First-principles data

Task: estimate the r2SCAN+rVV10 result for the reaction Al-O + H2 → Al-H + H-O of one molecule with one Al-O bond in amorphous LaAlO3 (at one 1.78 Å bond picked as typical, with the attacked Al bonded to 4 O, and the leaving O to 2 Al and 1 La at angles of 114° and 122° to the bond) (remark: a learned potential made the glass; other bonds change too).
Answer: transition-state ΔZPE with respect to the free molecule and the bare glass 0.16 eV and ZPVE contribution to the reaction energy ΔEr (w.r.t. the gas-phase reactant and guest-free glass) 0.23 eV